Q: What does isotropic Eliashberg theory in PBEsol give for ScPtCu4 (F-43m)?
A: The isotropic Eliashberg Tc is 0.1 K.

Task: estimate the DFT (r2SCAN) result for monoclinic LaBi3O4S2 (Pm).
Answer: crystallographic density Dx 7.99 g cm⁻³ and cohesive energy 4.44 eV atom⁻¹

Task: estimate the DFT (r2SCAN) result for V2Ru (I4/mmm).
Answer: formation energy per atom -0.4 eV atom⁻¹

Task: estimate the DFT (r2SCAN) result for AgPb2InS4 (C2/m).
Answer: mean atomic volume 23 Å³ per atom

Task: estimate the r²SCAN with independent particles and HSE06's gap, at long wavelengths result for triclinic Hg3TiMoO2F8 (P1).
Answer: long-wavelength birefringence in the independent-particle approximation 0.484 and static refractive index in the independent-particle approximation 1.96

Task: estimate the isotropic Eliashberg theory in r²SCAN result for CsC8 (P6/mmm).
Answer: isotropic Eliashberg Tc 0.2 K

Task: estimate the DFT (r2SCAN) result for LiSrCo4Si4 (P4/mmm).
Answer: net spin moment 0.0 μB/atom

Task: estimate the DFT (PBEsol) result for cubic SrSb3 (Pm-3m).
Answer: calculated E_gap 0.0 eV